According to one-shot HSE06 on r2SCAN+rVV10 orbitals and geometries, a free-standing (100) slab of tetragonal (P42/nmc) HfO2 with 8 cation layers (hkl for a 3.6 × 3.6 × 5.2 Å cell, 3 O_ads (peroxo) per 37 Å² cell per side) (remark: not checked against measurements; it may have no barrier to the lower form; only metastable; the k-mesh can miss a band edge) has an electron affinity (from the bulk band edge, face with the higher vacuum level) of 3.42 eV and an electron affinity (from the bulk band edge, face with the lower vacuum level) of 3.02 eV. According to HSE06 on r2SCAN+rVV10 geometries, a free-standing (100) slab of antipolar orthorhombic (Pbca) ZrO2 with 6 cation layers (hkl for a 10.1 × 5.3 × 5.1 Å cell, 1 O_ads (peroxo) per 27 Å² cell per side) (remark: not checked against measurements; the k-mesh can miss a band edge) has an electron affinity (from the bulk band edge, mean of both faces) of 3.09 eV.